First-principles data

1. ordered K0.25Na0.75I in Cmmm: r2SCAN-L orientationally averaged effective hole mass (harmonic average) 1.051 m_0
2. C6H2F4O2 in P2_1/c, +3% biaxial strain in the (010) plane, other dimensions held: GLLB-SC (remark: doubtful) orientationally averaged effective hole mass (harmonic average) 8.843 m_0
3. RbLiTeBr4Cl2 in C2: DFT (PBEsol) (remark: doubtful) orientationally averaged effective hole mass (harmonic average) 4.934 m_0
4. ferroelectric TaLiO3 in R3c, +2% uniaxial strain along [1-100], other dimensions held: DFT (PBEsol) (remark: doubtful) orientationally averaged effective hole mass (harmonic average) 2.119 m_0
5. Sn2H2Cl4 in P2_1/c: rVV10 orientationally averaged effective hole mass (harmonic average) 1.817 m_0
6. Cs2SeS2 in Cmc2_1, -3% uniaxial strain along [001]: r2SCAN meta-GGA orientationally averaged effective hole mass (harmonic average) 3.125 m_0, E_strain 2.031 meV/atom, stress along the uniaxial loading direction (positive for tension) -0.572 GPa
7. YVNO in P4/mmm: TPSS (remark: doubtful) orientationally averaged effective hole mass (harmonic average) 2.656 m_0
8. Al3InP3Sb in Pmm2, +1% uniaxial strain along [001]: DFT-LDA (remark: doubtful) orientationally averaged effective hole mass (harmonic average) 0.238 m_0
9. orthorhombic SnSe in Pnma: SG4 orientationally averaged effective hole mass (harmonic average) 0.287 m_0; vs measured: hole mass 0.15 m_e (orthorhombic, distorted NaCl)
10. zinc telluride ZnTe in R3m: DFT (PBEsol) orientationally averaged effective hole mass (harmonic average) 0.219 m_0, Voigt–Reuss–Hill shear modulus 23.87 GPa, Young's modulus E in the Hill approximation 61.80 GPa, C11 84.72 GPa, C12 36.74 GPa; vs measured: ZnTe (F-43m): shear modulus 23 GPa (polycrystal, 298 K); ZnTe (zincblende, F-43m): hole mass 0.6 m_e, Young's modulus 64 GPa (isotropic polycrystal average)
11. barium strontium thallium oxide BaSrTl4O4 in P2/m: r2SCAN meta-GGA orientationally averaged effective hole mass (harmonic average) 0.607 m_0
12. Al4SiC4 in P63mc: GLLB-SC orientationally averaged effective hole mass (harmonic average) 1.085 m_0
13. sodium tin chloride Na2SnCl4 in Cmmm, on the lattice of Na2SnBr4: DFT (PBEsol) orientationally averaged effective hole mass (harmonic average) 2.555 m_0, Voigt–Reuss–Hill shear modulus 5.38 GPa, Young's modulus E in the Hill approximation 13.06 GPa, Hill-averaged Poisson ratio 0.213, longitudinal sound velocity v_l (polycrystalline) 2.489 km/s
14. barium gallium niobium oxide Ba2GaNbO6 in Fm-3m: mTASK (remark: doubtful) orientationally averaged effective hole mass (harmonic average) 1.371 m_0
15. RbIBr2 in R-3m, -1.2% uniaxial strain along [0001]: DFT-LDA orientationally averaged effective hole mass (harmonic average) 1.541 m_0, E_strain 0.179 meV/atom, stress along the uniaxial loading direction (positive for tension) -0.101 GPa
16. C18H12N4 in P-1, at 0.5 GPa: r2SCAN+D3(BJ) (remark: doubtful) orientationally averaged effective hole mass (harmonic average) 0.691 m_0
17. C4H5Br3O3 in P-1, at 6 GPa: HSE06+D3 (remark: doubtful) orientationally averaged effective hole mass (harmonic average) 2.267 m_0
18. InAl7P2As6 in Pm: HLE17 orientationally averaged effective hole mass (harmonic average) 0.304 m_0
19. CuGaBr4 in I-4: r2SCAN meta-GGA (remark: doubtful) orientationally averaged effective hole mass (harmonic average) 2.654 m_0
20. Cu4Sb4Se3STe4 in Pm: r2SCAN+D3(BJ) (remark: doubtful) orientationally averaged effective hole mass (harmonic average) 0.484 m_0
21. α-quartz GeO2 in P3121, -0.75% uniaxial strain along [1-100]: DFT (PBEsol) (remark: doubtful) orientationally averaged effective hole mass (harmonic average) 5.799 m_0
22. inverse spinel TiMg2O4 in Imma, +1.5% biaxial strain in the (001) plane: DFT (PBEsol) (remark: doubtful) orientationally averaged effective hole mass (harmonic average) 2.691 m_0
23. strontium scandium niobium oxide Sr2ScNbO6 in P4/mcc: DFT (PBEsol) (remark: doubtful) orientationally averaged effective hole mass (harmonic average) 0.782 m_0
24. CaBiO2Br in C2/m: DFT (PBEsol) orientationally averaged effective hole mass (harmonic average) 1.683 m_0
25. K2ZrTiO6 in Cm: DFT (PBEsol) (remark: doubtful) orientationally averaged effective hole mass (harmonic average) 4.171 m_0
26. ordered Hf0.8Zr0.2S2 in C2/m: r2SCAN+D3(BJ) orientationally averaged effective hole mass (harmonic average) 0.784 m_0
27. Ta2SrSb2O11 in Cm: DFT (PBEsol) (remark: doubtful) orientationally averaged effective hole mass (harmonic average) 6.036 m_0
28. Al2In4P5As in P3m1: DFT (PBEsol) orientationally averaged effective hole mass (harmonic average) 0.209 m_0
29. rubidium iodide RbI in R3m: DFT (PBEsol) (remark: doubtful) orientationally averaged effective hole mass (harmonic average) 1.165 m_0
30. n-butane (C4H10), at 1 GPa: r2SCAN+D3(BJ) (remark: doubtful) orientationally averaged effective hole mass (harmonic average) 3.638 m_0
31. Rb6O2ClBr in Cmmm: TASK orientationally averaged effective hole mass (harmonic average) 1.575 m_0
32. ordered Sc2Te0.5Se2.5 in C2: r2SCAN meta-GGA orientationally averaged effective hole mass (harmonic average) 0.408 m_0